Calculated properties

With r2SCAN, we obtain for an O atom (bonded to 2 In and 1 Ga; 2.71 Å from the defect) at an O vacancy holding one H (charge -1; as H on metal; the missing O was bonded to 1 In, 1 Ga and 1 Zn; nearest metals In at 2.0 Å, Zn at 2.1 Å, Ga at 2.6 Å, Ga at 3.2 Å and Zn at 3.5 Å) in amorphous 1:2:1 indium-gallium-zinc oxide (remark: not checked against measurements; a learned potential made the glass; metals trap two of the electrons, and in HSE06 such forms are almost never as stable as charge +1; includes a lasting rearrangement of the glass; without the cell's charged background, about 0.2 eV higher per unit of positive charge; with the core hole its sign may differ) an initial-state O 1s core-level binding energy shift relative to the O average in the defect-free film of -0.34 eV and an O 1s binding energy shift without final-state effects, relative to the same atom in the absence of the defect of 0.05 eV.

With r2SCAN, we obtain for a Ga atom (bonded to 4 O and 1 H; to 5 O without the defect; 2.08 Å from the defect) at an O vacancy holding one H (charge +1; as H on metal; the missing O was bonded to 1 In and 3 Ga; nearest metals Ga at 2.1 Å, Ga at 2.1 Å, In at 2.2 Å, Ga at 2.4 Å and Ga at 3.2 Å) in amorphous ternary oxide containing indium and gallium in a mole ratio of 1 to 2 (remark: not checked against measurements; a learned potential made the glass; without the cell's charged background, about 0.2 eV higher per unit of positive charge; with the core hole its sign may differ) an initial-state Ga 1s core-level binding energy shift relative to the Ga average in the defect-free film of 0.64 eV and a Ga 1s binding energy shift without final-state effects, relative to the same atom in the absence of the defect of 0.27 eV.

Calculations on a free-standing (111) slab of cubic (Fm-3m) HfO₂ with 4 cation layers (bare, held to its symmetry) with HSE06 on r2SCAN+rVV10 geometries (remark: this method missed its lab check; keeps its phase only while its symmetry is held; the k-mesh can miss a band edge) yield an ionization energy (IE) from the bulk VBM to the mean vacuum level of the two faces of 7.83 eV.

With r2SCAN, we obtain for a free-standing 0.51 nm thick (10-10) film of WC (P-6m2) (4 atomic layers, unlike faces with the top one C-terminated, 300 K, current along [1-210]) (remark: not checked against measurements; magnetic here, unlike the bulk, perhaps spuriously; functionals differ widely on its moments) a ballistic conductance per unit width at E − EF = -0.2 eV of 9.69 G₀/nm, a ballistic conductance per unit width at E − EF = -0.1 eV of 8.97 G₀/nm, a ballistic conductance per unit width at E − EF = +0.1 eV of 8.15 G₀/nm and a ballistic conductance per unit width at E − EF = +0.2 eV of 7.77 G₀/nm.

With DD-PBE0 on HSE06 geometries, we obtain for the point defect La_Al in α-Al₂O₃ (charge +2, spin 1, about C1 symmetry, nucleus: Al with 6 O at 1.78 to 2.07 Å, 2.0 Å from the atom with the most spin, mean of 2 alike) an e²qQ/h of ²⁷Al of 6.05 MHz and a net spin within the atom's Voronoi cell of -0.008 electrons.

With transition-state theory on rev-vdW-DF2//r2SCAN+rVV10, we obtain for the reaction Ru(tmm)(CO)3 → Ru(tmm)(CO)2* + CO (Ru(tmm)(CO)3 = tricarbonyl(trimethylenemethane)ruthenium) at a full inhibitor layer of benzotriazole (bound by benzotriazole + NH2* → C6H4N3* + NH3; 3.4 per nm²), less one molecule per cell, on non-crystalline Si₃N₄ with 4.3 surface NH₂ and 4.3 surface NH per square nanometer (1.16 nm² cell, gas at 10 Pa) (remark: not checked against measurements; an unconfirmed saddle; its edge-sharing tetrahedra may be unusually reactive; one patch of a glass that a learned potential made; the slab has a lower form; with estimated vibrations) a common logarithm of the net per-site reaction rate in s⁻¹ at 150 °C, competition from other reactions ignored of -16.7, a common logarithm of the net per-site reaction rate in s⁻¹ at 250 °C, competition from other reactions ignored of -13.6 and a common logarithm of the net per-site reaction rate in s⁻¹ at 350 °C, competition from other reactions ignored of -11.4.

Calculations on gaseous HfCp(OMe)2 (name: (cyclopentadienyl)dimethoxohafnium) with PBE0-D3(BJ)//ωB97X-D3(BJ) (remark: not checked against measurements; more diffuse functions might bind the anion more; the ion is at best metastable) yield an adiabatic electron affinity EA_ad of 0.00 eV and a vertical electron detachment energy of the anion of 0.04 eV.

Calculations on Ga substituting for Hf near the a-HfO₂/a-InGaZn₄O₇ interface (6.1 Å into the amorphous HfO2 from interface 1, at a site bonded to 7 O, Fermi level at the VBM of amorphous InGaZn4O7, against α-Ga and hcp Hf) with HISS (remark: one site in one model; a hybrid's energy for a metal is a doubtful reference; not checked against measurements) yield an E_f (q = 0) of 7.51 eV and an E_f (q = -1) of 9.32 eV.